DFT results

When MnPtSeS3 in Pm is calculated with hybrid DFT (HSE06) (remark: not the ground state; doubtful: it includes the strain energy of another functional's geometry), the energy of mixing from MnPtSe4 and MnPtS4 in the P2/m structure is 4.638 meV/atom.